Simulation summary

Compound  System  Method  Remark  Normal component of stress at 17.25% extension [GPa]  Normal component of stress at 18% extension [GPa]
Ni_Cu substitutional defect at the Σ5(210)[001] STGB in fcc Cu  one Ni atom per 0.14 nm² of boundary, pulled along its normal at 0 K with the lateral lattice held, 30-site bicrystal 3.6 Å across at its narrowest with boundaries 12 Å apart, strain counted from the clean bicrystal's length, tension positive  DFT-r2SCAN  the boundary hardly binds this guest, so it's unlikely to reach this coverage; not fully relaxed  13.1  12.8